gaseous InF3(OMe2), name: (dimethyl ether)trifluoroindium | G0W0@ωB97X-D3(BJ)//ωB97X-D3(BJ) | ionization energy of occupied level 1, counted from the highest, degenerate levels grouped: 12.5 eV
gaseous CrBr4, name: chromium tetrabromide | G0W0@ωB97X-D3(BJ)//ωB97X-D3(BJ) (remark: not checked against measurements) | ionization energy of occupied level 1, counted from the highest, degenerate levels grouped: 10.2 eV | ionization energy of occupied level 2, counted from the highest, degenerate levels grouped: 10.7 eV | ionization energy of occupied level 3, counted from the highest, degenerate levels grouped: 11.9 eV | ionization energy of occupied level 4, counted from the highest, degenerate levels grouped: 12.0 eV | ionization energy of occupied level 5, counted from the highest, degenerate levels grouped: 12.0 eV | ionization energy of occupied level 6, counted from the highest, degenerate levels grouped: 12.6 eV
gaseous GeF2, name: difluorogermylene | G0W0@ωB97X-D3(BJ)//ωB97X-D3(BJ) | ionization energy of occupied level 1, counted from the highest, degenerate levels grouped: 11.9 eV | ionization energy of occupied level 2, counted from the highest, degenerate levels grouped: 14.5 eV | ionization energy of occupied level 3, counted from the highest, degenerate levels grouped: 15.4 eV | ionization energy of occupied level 4, counted from the highest, degenerate levels grouped: 16.1 eV | ionization energy of occupied level 5, counted from the highest, degenerate levels grouped: 18.9 eV
gaseous BaS, name: barium monosulfide | G0W0@ωB97X-D3(BJ)//ωB97X-D3(BJ) | ionization energy of occupied level 1, counted from the highest, degenerate levels grouped: 5.9 eV
gaseous PdH(hfac), name: (hexafluoroacetylacetonato)hydridopalladium | G0W0@ωB97X-D3(BJ)//ωB97X-D3(BJ) (remark: not checked against measurements) | ionization energy of occupied level 1, counted from the highest, degenerate levels grouped: 9.8 eV | ionization energy of occupied level 2, counted from the highest, degenerate levels grouped: 10.2 eV | ionization energy of occupied level 3, counted from the highest, degenerate levels grouped: 11.0 eV | ionization energy of occupied level 4, counted from the highest, degenerate levels grouped: 11.2 eV | ionization energy of occupied level 5, counted from the highest, degenerate levels grouped: 11.4 eV | ionization energy of occupied level 6, counted from the highest, degenerate levels grouped: 12.8 eV
gaseous InF2Br, name: bromodifluoroindium | G0W0@ωB97X-D3(BJ)//ωB97X-D3(BJ) | ionization energy of occupied level 1, counted from the highest, degenerate levels grouped: 11.8 eV
gaseous Zr(MeCp)2Me, name: methylbis(methylcyclopentadienyl)zirconium | G0W0@ωB97X-D3(BJ)//ωB97X-D3(BJ) (remark: not checked against measurements) | ionization energy of occupied level 1, counted from the highest, degenerate levels grouped: 5.6 eV | ionization energy of occupied level 2, counted from the highest, degenerate levels grouped: 8.4 eV | ionization energy of occupied level 3, counted from the highest, degenerate levels grouped: 8.6 eV | ionization energy of occupied level 4, counted from the highest, degenerate levels grouped: 8.9 eV | ionization energy of occupied level 5, counted from the highest, degenerate levels grouped: 9.1 eV | ionization energy of occupied level 6, counted from the highest, degenerate levels grouped: 12.4 eV
gaseous VCl3(NEt2), name: trichloro(diethylamido)vanadium | G0W0@ωB97X-D3(BJ)//ωB97X-D3(BJ) (remark: not checked against measurements) | ionization energy of occupied level 1, counted from the highest, degenerate levels grouped: 9.1 eV | ionization energy of occupied level 2, counted from the highest, degenerate levels grouped: 9.6 eV | ionization energy of occupied level 3, counted from the highest, degenerate levels grouped: 9.9 eV | ionization energy of occupied level 4, counted from the highest, degenerate levels grouped: 11.1 eV | ionization energy of occupied level 5, counted from the highest, degenerate levels grouped: 11.5 eV | ionization energy of occupied level 6, counted from the highest, degenerate levels grouped: 11.8 eV